Computed values

| Compound | System | Theory | Remark | Result |
|---|---|---|---|---|
| amorphous Ga-Zn mixed oxide with a molar Ga-to-Zn ratio of 1:1 | Zn atom (bonded to 4 O; 3.72 Å from the defect) at an O vacancy holding two H (charge 0; as two H on metals; the missing O was bonded to 2 Ga and 1 Zn; nearest metals Ga at 1.8 Å, Ga at 2.1 Å, Zn at 2.1 Å, Ga at 3.5 Å and Zn at 3.7 Å) | DFT-r2SCAN | such values missed their lab check; a learned potential made the glass | C_Q(⁶⁷Zn) 25.9 MHz; electric field gradient asymmetry parameter 0.59 |
| amorphous Ga-Zn mixed oxide with a molar Ga-to-Zn ratio of 1:2 | Zn atom (bonded to 4 O; to 3 O without the defect; 2.74 Å from the defect) at interstitial H (charge -1; as a hydroxyl; nearest metals Ga at 2.4 Å, Zn at 2.4 Å, Zn at 2.5 Å, Zn at 2.6 Å and Zn at 2.7 Å) | DFT-r2SCAN | such values missed their lab check; a learned potential made the glass; metals trap two of the electrons, and in HSE06 such forms are almost never as stable as charge +1 | C_Q(⁶⁷Zn) -27.9 MHz; electric field gradient asymmetry parameter 0.39 |
| amorphous Ga-Zn mixed oxide with a molar Ga-to-Zn ratio of 1:5 | Zn atom (bonded to 4 O and 1 H; to 4 O without the defect; 1.88 Å from the defect) at an O vacancy with one H 2.8 Å away (charge -1; as H on metal; the missing O was bonded to 1 Ga and 2 Zn; the metals nearest to the vacant site are Zn at 1.5 Å, Ga at 1.6 Å, Zn at 1.9 Å, Zn at 3.2 Å and Zn at 3.5 Å) | HSE06 on r2SCAN geometries | such values missed their lab check; a learned potential made the glass; metals trap two of the electrons, and in HSE06 such forms are almost never as stable as charge +1 | C_Q(⁶⁷Zn) -10.0 MHz |
| non-crystalline In–Ga–Zn oxide with [In]:[Ga]:[Zn] = 1:3:6 | Zn atom (bonded to 4 O at 1.94 to 2.04 Å) (the higher in coupling of 2 such), melt-quench model no. 6, without defects | LAK on r2SCAN geometries | such values missed their lab check; a learned potential made the glass | C_Q(⁶⁷Zn) 18.1 MHz |
| amorphous In-Zn mixed oxide with a molar In-to-Zn ratio of 1:5 | Zn atom (bonded to 4 O; 3.78 Å from the defect) at an O vacancy holding one H (charge -1; as H on metal; the missing O was bonded to 1 In and 3 Zn; nearest metals Zn at 1.7 Å, Zn at 1.9 Å, In at 2.1 Å, Zn at 2.6 Å and Zn at 2.9 Å) | LAK on r2SCAN geometries | such values missed their lab check; a learned potential made the glass; it may ionize in a larger cell; metals trap two of the electrons, and in HSE06 such forms are almost never as stable as charge +1 | C_Q(⁶⁷Zn) 12.0 MHz |
| amorphous In-Zn mixed oxide with a molar In-to-Zn ratio of 1:2 | Zn atom (neighbours O at 1.91, 1.98, 2.02 and 2.10 Å; nearest metal In at 2.91 Å; 2.51 Å from the defect) at an O vacancy (charge +2; the missing O was bonded to 1 In and 3 Zn; nearest metals Zn at 2.5 Å, In at 2.8 Å, Zn at 2.9 Å, Zn at 3.0 Å and Zn at 3.1 Å) | HSE06 on r2SCAN geometries | such values missed their lab check; a learned potential made the glass | C_Q(⁶⁷Zn) 54.2 MHz; electric field gradient asymmetry parameter 0.29 |
| non-crystalline In–Ga–Zn oxide with [In]:[Ga]:[Zn] = 2:1:3 | Zn atom (bonded to 4 O; 3.26 Å from the defect) at an O vacancy holding one H (charge -1; as H on metal; the missing O was bonded to 2 In and 2 Zn; nearest metals In at 1.4 Å, In at 2.3 Å, Zn at 2.4 Å, Zn at 3.1 Å and Zn at 3.1 Å) | LAK on r2SCAN geometries | such values missed their lab check; a learned potential made the glass; it may ionize in a larger cell; metals trap two of the electrons, and in HSE06 such forms are almost never as stable as charge +1 | C_Q(⁶⁷Zn) 31.9 MHz |